Q: What does RPBE give for interstitial B at the basal ⟨a⟩ edge dislocation in Co (space group P63/mmc) (Burgers vector 1/3⟨11-20⟩, line along ⟨1-100⟩, glide plane (0001), one defect per 8.7 Å of line)?
A: The shortest interatomic distance to B at the core is 1.92 Å, the Löwdin atomic charge of B at the dislocation core is -1.17 e, the local magnetic moment of B at the dislocation core (Hirshfeld partitioning) is 0.10 μB, the separation between the most favourable binding site and the centre of the dislocation core is 3.1 Å and the excess Voronoi volume of its most stable site in the clean dislocation core is 2.1 %.

Q: What does r2SCAN+rVV10 give for Hf(NMe2)4 adsorbed on bare C54-TiSi2(001) (molecularly adsorbed at 0.64 per nm²) (remark: the thin slab distorts; the surface is metastable, as it has a lower form)?
A: The energy cost of deforming the surface to its adsorbed geometry is 0.43 eV, the E_def(adsorbate) is 3.28 eV, the interaction term of the adsorption energy, with adsorbate and surface in their deformed geometries is -7.17 eV and the Ec^nl contribution to E_ads is -1.07 eV.

Task: estimate the ωB97M-V//ωB97X-D3(BJ) result for gaseous SbH2(SiMe3) (name: dihydrido(trimethylsilyl)antimony).
Answer: Sb 5p contribution to the hole orbital after ionisation without geometry relaxation 66 %, Si 3p contribution to the hole orbital after ionisation without geometry relaxation 12 %, Sb 5s contribution to the hole orbital after ionisation without geometry relaxation 7 %, C 2p contribution to the hole orbital after ionisation without geometry relaxation 7 %, H 1s contribution to the hole orbital after ionisation without geometry relaxation 4 % and RMS radius of the orbital vacated by vertical ionization 2.0 Å

Q: What does transition-state theory on ωB97M-V//r2SCAN+rVV10 give for the reaction O-HfCl3* + iPrOH → O-HfCl2(OiPr)* + HCl (co-reactant's ligand exchange; following O-H* + HfCl4 → O-HfCl3* + HCl; the grafted Hf is bonded to one O and one OH of the surface) on low-cristobalite SiO2(101) with 4.9 single silanol groups per square nanometre (surface cell area 1.63 nm²) (remark: r2SCAN+rVV10 missed its lab check on barriers; the products lie above the transition state)?
A: The log10(rate/s⁻¹) per free site from the gas at 1 Torr, 200 °C is 1.8, the log10(rate/s⁻¹) per free site from the gas at 1 Torr, 300 °C is 1.5, the log10(rate/s⁻¹) per free site from the gas at 1 Torr, 400 °C is 1.3, the log10 of the rate coefficient in s⁻¹ for crossing the barrier out of the adsorbed state at 100 °C is -0.9, the log10 of the rate coefficient in s⁻¹ for crossing the barrier out of the adsorbed state at 200 °C is 2.0 and the log10 of the rate coefficient in s⁻¹ for crossing the barrier out of the adsorbed state at 300 °C is 3.9.

Q: What does scalar-relativistic PBE0 give for an isolated neutral Ge–Bi atom pair (lowest-lying state found, measured from the free-atom dissociation limit) (remark: not checked against measurements)?
A: The energy relative to the separated atoms at R = 0.35 Å is 9165.4 eV, the energy relative to the separated atoms at R = 0.4 Å is 6334.7 eV, the energy relative to the separated atoms at R = 0.45 Å is 4481.7 eV, the energy relative to the separated atoms at R = 0.5 Å is 3199.0 eV, the energy relative to the separated atoms at R = 0.6 Å is 1706.1 eV and the energy relative to the separated atoms at R = 0.7 Å is 983.2 eV.

Q: What does HSE06 give for an O vacancy near the interfaces of HfO2 over SiO2 on Si(001) (2.6 Å into the amorphous SiO2 from interface 3, the second interface of SiO2 with HfO2, at a site bonded to 1 Hf + 1 Si) (remark: one site in one model; this method missed its lab check)?
A: The U_eff = E(q+1) + E(q−1) − 2E(q) at q = +1 is 0.00 eV.

Task: estimate the rev-vdW-DF2 with HSE06 band edges result for the Ti(Ge) defect in GeSi3 (space group P-4m2) (ordered alloy, chemical potentials referenced to the elemental phases) (remark: not checked against measurements).
Answer: E_form (EF at midgap) 2.15 eV and most stable charge state with the Fermi level at midgap 0.00 e

Q: What does ωB97M-V//r2SCAN+rVV10 give for the etch step *HfBr2 + HBr(g) → *HfBr2-Br + H (on 1 O) (HBr splitting its H-Br bond; once the site has reacted with 2 HBr) on HfO2(001) (monoclinic phase, bare surface) (surface unit cell of 1.06 nm²) (remark: not checked against measurements; other bonds change too; the product isn't quite the equation's; the surface is metastable, as it has a lower form)?
A: The activation barrier in the reverse direction is 1.29 eV.

Task: estimate the HSE06 on r2SCAN geometries result for an O atom (bonded to 2 In and 1 Ga at 1.84 to 2.06 Å) in amorphous phase of In-Ga-Zn-O with 4:1:1 cation stoichiometry (sample 3, generated by quenching, no defect introduced) (remark: such values missed their lab check; a learned potential made the glass).
Answer: ¹⁷O C_Q 4.35 MHz

Q: What does harmonic transition-state theory on rev-vdW-DF2 give for RhCl(CO)2(ads) → Rh(CO)2(ads) + Cl(ads) on Rh(111) at a H precoverage of 11.9 nm⁻² (1.01 nm² surface supercell) (remark: this method missed its lab check on clean surfaces' barriers; may be too fast, as any rise to the separated fragments isn't counted)?
A: The 200 °C forward rate constant, log10(k/s⁻¹) is 9.7, the 300 °C forward rate constant, log10(k/s⁻¹) is 10.3, the 400 °C forward rate constant, log10(k/s⁻¹) is 10.7 and the base-10 logarithm of the reaction probability per incident gas molecule at 300 °C, if not blocked by the layer is 0.0.

Task: estimate the HISS result for the W(i) defect in wurtzite GaN (space group P6_3mc) (net magnetization 0 μB (q = +4), 1 μB (q = +3), metastable geometry for q = +4) (remark: such values missed their lab check).
Answer: classical (Franck-Condon) emission energy for radiative electron capture at charge +4 2.17 eV, E_opt (vertical), electron photoionization to the conduction band from charge +3 3.64 eV, photon energy of vertical emission on hole capture at charge +3, if radiative 0.42 eV and vertical photoionisation energy for hole release from charge state +4 1.89 eV

Task: estimate the HSE06 on r2SCAN geometries result for a Ga atom (bonded to 4 O; 3.44 Å from the defect) at interstitial H (charge -1; as a hydroxyl; nearest metals Zn at 2.5 Å, In at 2.6 Å, Zn at 2.6 Å, In at 3.0 Å and Zn at 3.0 Å) in low-density amorphous InGaZnO4 (4.75 g/cm³) (remark: such values missed their lab check; a learned potential made the glass; it may ionize in a larger cell; metals trap two of the electrons, and in HSE06 such forms are almost never as stable as charge +1).
Answer: ⁷¹Ga C_Q 22.2 MHz